DFT results

crystal	symmetry	case	functional	remark	result
In₆As₂SbP₃	Cm, #8	-	GGA-PBE	doubtful: the cell and its end members may not have kept one structure	energy of mixing from In3AsSb2 and In3AsP2 in the Cmc21 structure 30.39 meV/atom
hexagonal Mn₅Si₃	P6₃/mcm, #193	Co substituting for Mn (8-fold site), 10% Co	WC	-	density of states within about 0.4 eV of the Fermi level 1.023 states/eV per atom; spin polarisation near the Fermi level -15.61 %; net spin moment of the cell 18.49 μB; largest spin moment on one atom 2.498 μB
ordered Sn₀.₄Ge₀.₆S₁.₄Se₀.₆	-	two-dimensional structure	GGA-PBEsol	-	energy of mixing from Sn5S7Se3 and Ge5S7Se3 as such sheets 16.06 meV/atom
Mg₂ZnO₃(010) slab	Immm, #71	4.2 Å film	GGA-PBEsol	-	ionization energy 5.06 eV
TiNiSi	F-43m	-	MACE-MPA-0+D3(BJ) (machine-learned potential)	-	bulk modulus 160 GPa
O3-type sodium chromium disulfide(11-20) slab	R-3m, #166	7.1 Å film	r²SCAN	-	surface energy 0.92 J/m2
Si	C2/m	neutral Si vacancy (site 3 of 4), 48-atom cell, from the pure elements	r²SCAN	doubtful: it includes the strain energy of another functional's geometry	formation energy 3.37 eV
ordered HgSe₀.₂₅S₀.₇₅	P-43m, #215	-	DFT-LDA	-	energy of mixing from HgS and HgSe in the F-43m structure 3.260 meV/atom